amorphous In-Zn mixed oxide with a molar In-to-Zn ratio of 5:1, O atom (bonded to 4 In; 2.96 Å from the defect) at interstitial H (charge -1; as H on metal; nearest metals In at 1.9 Å, In at 2.0 Å, In at 2.9 Å, In at 3.1 Å and In at 3.3 Å); DFT-r2SCAN (remark: not checked against measurements; a learned potential made the glass; usually not the lowest form at this charge; includes a lasting rearrangement of the glass; without the cell's charged background, about 0.2 eV higher per unit of positive charge; with the core hole its sign may differ); O 1s binding energy shift in the initial-state approximation, relative to the O mean in the pristine film: 0.21 eV; ΔE$_{B}$(O 1s, initial state) with respect to the same site in the defect-free cell: 0.19 eV
amorphous In-Zn mixed oxide with a molar In-to-Zn ratio of 1:5, O atom (bonded to 4 Zn; 3.94 Å from the defect) at an O vacancy (charge +2; the missing O was bonded to 4 Zn; nearest metals Zn at 1.7 Å, Zn at 2.4 Å, Zn at 2.7 Å, Zn at 2.9 Å and In at 3.1 Å); DFT-r2SCAN (remark: not checked against measurements; a learned potential made the glass; includes a lasting rearrangement of the glass; without the cell's charged background, about 0.2 eV higher per unit of positive charge; with the core hole its sign may differ); O 1s binding energy shift in the initial-state approximation, relative to the O mean in the pristine film: -0.04 eV; ΔE$_{B}$(O 1s, initial state) with respect to the same site in the defect-free cell: -0.12 eV
amorphous Ga-Zn oxide (Ga:Zn = 1:1), O atom (neighbours Ga at 1.85 Å (which has 4 O), Ga at 1.96 Å (5 O), Zn at 2.01 Å (4 O), Ga at 2.18 Å (5 O)), defect-free, quenched sample 5; DFT-r2SCAN (remark: not checked against measurements; a learned potential made the glass); O 1s binding energy shift in the initial-state approximation, relative to the O mean in the pristine film: 0.33 eV
amorphous In-Ga-Zn-O (In:Ga:Zn = 3:2:1), O atom (bonded to 1 In and 2 Ga; 3.25 Å from the defect) at an O vacancy (charge 0; the missing O was bonded to 1 In and 2 Ga; nearest metals Ga at 1.5 Å, In at 1.9 Å, Ga at 2.2 Å, Ga at 3.4 Å and Ga at 3.5 Å); DFT-r2SCAN (remark: not checked against measurements; a learned potential made the glass; with the core hole its sign may differ); O 1s binding energy shift in the initial-state approximation, relative to the O mean in the pristine film: -0.23 eV; ΔE$_{B}$(O 1s, initial state) with respect to the same site in the defect-free cell: -0.10 eV
amorphous In-Ga oxide (In:Ga = 1:2), O atom (bonded to 1 In and 2 Ga; 3.60 Å from the defect) at interstitial H (charge -1; as H on metal; nearest metals Ga at 1.6 Å, Ga at 1.8 Å, Ga at 2.9 Å, Ga at 3.1 Å and In at 3.2 Å); DFT-r2SCAN (remark: not checked against measurements; a learned potential made the glass; usually not the lowest form at this charge; includes a lasting rearrangement of the glass; without the cell's charged background, about 0.2 eV higher per unit of positive charge; with the core hole its sign may differ); O 1s binding energy shift in the initial-state approximation, relative to the O mean in the pristine film: -0.44 eV; ΔE$_{B}$(O 1s, initial state) with respect to the same site in the defect-free cell: -0.21 eV
amorphous In-Ga-Zn-O (In:Ga:Zn = 2:1:3), O atom (bonded to 1 In, 1 Ga and 2 Zn; 2.80 Å from the defect) at an O vacancy holding one H (charge -1; as H on metal; the missing O was bonded to 2 In, 1 Ga and 1 Zn; nearest metals In at 1.8 Å, In at 2.2 Å, Ga at 2.4 Å, Zn at 2.8 Å and Zn at 3.4 Å); DFT-r2SCAN (remark: not checked against measurements; a learned potential made the glass; it may ionize in a larger cell; metals trap two of the electrons, and in HSE06 such forms are almost never as stable as charge +1; includes a lasting rearrangement of the glass; without the cell's charged background, about 0.2 eV higher per unit of positive charge; with the core hole its sign may differ); O 1s binding energy shift in the initial-state approximation, relative to the O mean in the pristine film: 0.47 eV; ΔE$_{B}$(O 1s, initial state) with respect to the same site in the defect-free cell: 0.06 eV
amorphous In-Ga mixed oxide with a molar In-to-Ga ratio of 2:1, O atom (bonded to 3 In; 3.64 Å from the defect) at an O vacancy (charge 0; the missing O was bonded to 2 In and 1 Ga; nearest metals In at 1.7 Å, In at 1.9 Å, Ga at 2.0 Å, In at 3.6 Å and In at 3.8 Å); DFT-r2SCAN (remark: not checked against measurements; a learned potential made the glass; with the core hole its sign may differ); O 1s binding energy shift in the initial-state approximation, relative to the O mean in the pristine film: -0.10 eV; ΔE$_{B}$(O 1s, initial state) with respect to the same site in the defect-free cell: 0.05 eV
amorphous In-Ga-Zn oxide (In:Ga:Zn = 1:1:4), O atom (bonded to 2 Ga and 1 Zn; 2.81 Å from the defect) at an O vacancy holding one H (charge +1; as H on metal; the missing O was bonded to 1 Ga and 2 Zn; nearest metals Ga at 1.8 Å, Zn at 2.1 Å, Zn at 2.8 Å, Zn at 3.2 Å and Zn at 3.3 Å); DFT-r2SCAN (remark: not checked against measurements; a learned potential made the glass; without the cell's charged background, about 0.2 eV higher per unit of positive charge; with the core hole its sign may differ); O 1s binding energy shift in the initial-state approximation, relative to the O mean in the pristine film: 0.40 eV; ΔE$_{B}$(O 1s, initial state) with respect to the same site in the defect-free cell: 0.06 eV
amorphous In-Ga oxide (In:Ga = 1:1), O atom (bonded to 2 In and 2 Ga; 3.87 Å from the defect) at an O vacancy holding two H (charge 0; as two H on metals; the missing O was bonded to 3 In and 1 Ga; nearest metals In at 1.9 Å, In at 2.1 Å, Ga at 2.4 Å, In at 2.5 Å and In at 3.9 Å); DFT-r2SCAN (remark: not checked against measurements; a learned potential made the glass; with the core hole its sign may differ); O 1s binding energy shift in the initial-state approximation, relative to the O mean in the pristine film: 0.64 eV; ΔE$_{B}$(O 1s, initial state) with respect to the same site in the defect-free cell: 0.05 eV
amorphous In-Ga-Zn-O (In:Ga:Zn = 2:3:1), O atom (bonded to 2 In, 1 Ga and 1 Zn; 3.31 Å from the defect) at interstitial H (charge +1; as a hydroxyl; nearest metals Ga at 2.4 Å, Ga at 2.7 Å, Ga at 2.7 Å, Ga at 3.4 Å and In at 3.5 Å); DFT-r2SCAN (remark: not checked against measurements; a learned potential made the glass; without the cell's charged background, about 0.2 eV higher per unit of positive charge; with the core hole its sign may differ); O 1s binding energy shift in the initial-state approximation, relative to the O mean in the pristine film: 0.04 eV; ΔE$_{B}$(O 1s, initial state) with respect to the same site in the defect-free cell: 0.13 eV
amorphous Ga-Zn mixed oxide with a molar Ga-to-Zn ratio of 5:1, O atom (bonded to 4 Ga; 3.78 Å from the defect) at an O vacancy holding two H (charge +2; as one H on metal and a hydroxyl; the missing O was bonded to 3 Ga; nearest metals Ga at 1.8 Å, Ga at 2.0 Å, Ga at 2.2 Å, Ga at 3.1 Å and Zn at 3.6 Å); DFT-r2SCAN (remark: not checked against measurements; a learned potential made the glass; without the cell's charged background, about 0.2 eV higher per unit of positive charge; with the core hole its sign may differ); O 1s binding energy shift in the initial-state approximation, relative to the O mean in the pristine film: 0.59 eV; ΔE$_{B}$(O 1s, initial state) with respect to the same site in the defect-free cell: 0.16 eV
amorphous In-Ga-Zn-O (In:Ga:Zn = 1:4:1), O atom (bonded to 1 In and 2 Ga; 2.92 Å from the defect) at an O vacancy holding one H (charge -1; as H on metal; the missing O was bonded to 1 In, 1 Ga and 1 Zn; nearest metals Ga at 1.7 Å, In at 2.0 Å, Zn at 2.2 Å, Ga at 3.2 Å and Ga at 3.7 Å); DFT-r2SCAN (remark: not checked against measurements; a learned potential made the glass; metals trap two of the electrons, and in HSE06 such forms are almost never as stable as charge +1; without the cell's charged background, about 0.2 eV higher per unit of positive charge; with the core hole its sign may differ); O 1s binding energy shift in the initial-state approximation, relative to the O mean in the pristine film: -0.06 eV; ΔE$_{B}$(O 1s, initial state) with respect to the same site in the defect-free cell: 0.11 eV
reduced-density amorphous InGaZnO$_{4}$ (ρ = 5.53 g cm⁻³), O atom (bonded to 2 In and 1 Ga; 2.40 Å from the defect) at interstitial H (charge +1; as a hydroxyl; nearest metals In at 2.5 Å, In at 2.6 Å, Ga at 2.9 Å, In at 3.2 Å and In at 3.5 Å); DFT-r2SCAN (remark: not checked against measurements; a learned potential made the glass; without the cell's charged background, about 0.2 eV higher per unit of positive charge; with the core hole its sign may differ); O 1s binding energy shift in the initial-state approximation, relative to the O mean in the pristine film: -0.26 eV; ΔE$_{B}$(O 1s, initial state) with respect to the same site in the defect-free cell: 0.07 eV
amorphous In-Zn mixed oxide with a molar In-to-Zn ratio of 1:2, O atom (bonded to 1 In and 3 Zn; 3.69 Å from the defect) at an O vacancy (charge 0; the missing O was bonded to 2 In and 2 Zn; nearest metals In at 1.8 Å, Zn at 1.8 Å, Zn at 2.5 Å, In at 2.7 Å and Zn at 3.1 Å); DFT-r2SCAN (remark: not checked against measurements; a learned potential made the glass; with the core hole its sign may differ); O 1s binding energy shift in the initial-state approximation, relative to the O mean in the pristine film: -0.06 eV; ΔE$_{B}$(O 1s, initial state) with respect to the same site in the defect-free cell: -0.07 eV
amorphous In-Ga-Zn-O (In:Ga:Zn = 1:2:1), O atom (bonded to 1 Ga and 3 Zn; to 1 Ga and 2 Zn without the defect; 2.75 Å from the defect) at interstitial H (charge -1; as H on metal; nearest metals Zn at 1.6 Å, Ga at 1.8 Å, Ga at 2.6 Å, Ga at 3.2 Å and In at 3.2 Å); DFT-r2SCAN (remark: not checked against measurements; a learned potential made the glass; usually not the lowest form at this charge; includes a lasting rearrangement of the glass; without the cell's charged background, about 0.2 eV higher per unit of positive charge; with the core hole its sign may differ); O 1s binding energy shift in the initial-state approximation, relative to the O mean in the pristine film: 0.25 eV; ΔE$_{B}$(O 1s, initial state) with respect to the same site in the defect-free cell: 0.17 eV
amorphous In-Ga-Zn-O (In:Ga:Zn = 5:1:6), O atom (bonded to 3 In and 1 Zn; 2.94 Å from the defect) at interstitial H (charge -1; as H on metal; nearest metals Zn at 1.7 Å, In at 1.9 Å, Zn at 2.2 Å, Zn at 3.3 Å and Zn at 3.3 Å); DFT-r2SCAN (remark: not checked against measurements; a learned potential made the glass; usually not the lowest form at this charge; without the cell's charged background, about 0.2 eV higher per unit of positive charge; with the core hole its sign may differ); O 1s binding energy shift in the initial-state approximation, relative to the O mean in the pristine film: -0.08 eV; ΔE$_{B}$(O 1s, initial state) with respect to the same site in the defect-free cell: -0.27 eV